DFT results

compound; space group; system; expt.; functional; remark; surface energy [J/m2]
(110) tetragonal SrMgSe2 surface; P4/mmm, No. 123; thickness t = 14.8 Å; -; PBEsol; -; 0.2
(11-20) rhombohedral Al2PAs surface; R3m, No. 160; thickness t = 15.8 Å; -; LDA; doubtful: it includes the strain energy of another functional's geometry; 1.0
(11-20) trigonal HgMg3S2Se2 surface; P3m1, No. 156; thickness t = 8.3 Å; -; PBEsol; -; 0.4
(010) orthorhombic Pd4Au3Ag2In3 surface; Imm2, No. 44; thickness t = 12.6 Å; -; r2SCAN; doubtful: it includes the strain energy of another functional's geometry; 1.1
(11-20) trigonal GaAl2P2As surface; P3m1, No. 156; thickness t = 5.9 Å; -; r2SCAN; doubtful: it includes the strain energy of another functional's geometry; 1.0
(110) cubic VB surface; Fm-3m, No. 225; thickness t = 9.1 Å; -; PBE; -; 4.0
(100) orthorhombic Si2CN4 surface; Aea2, No. 41; thickness t = 13.8 Å; -; PBE; -; 1.2
α-cristobalite SiO2; P43212; (001) surface, 7.0 Å film; SiO2 (phase not stated): mean surface energy = 0.287 J/m² (surface free energy in vacuo); PBEsol; -; 2.1
(110) cubic MoC surface; F-43m, No. 216; thickness t = 14.8 Å; -; PBEsol; -; 2.0
(110) tetragonal V2MnCo surface; P4/mmm, No. 123; thickness t = 6.1 Å; -; vdW-DF-cx; -; 3.1
AlInGa4As6; Cm; (010) surface, 6.1 Å film; -; PBEsol; -; 0.7
(010) orthorhombic Ag2SO4 surface; Fddd, No. 70; thickness t = 8.5 Å; -; PBEsol; -; 0.2
(010) orthorhombic CaPtGa surface; Pnma, No. 62; thickness t = 4.4 Å; -; r²SCAN+rVV10+SOC; doubtful: it includes the strain energy of another functional's geometry; 1.1
B20 NiSi; P213; (001) surface, 11.3 Å film; -; PBE; -; 0.8
(11-20) trigonal BeZn2SSe2 surface; P3m1, No. 156; thickness t = 5.7 Å; -; r2SCAN; -; 0.4
(11-20) hexagonal CrMoCN surface; P-6m2, No. 187; thickness t = 5.5 Å; -; PBEsol; doubtful; 3.2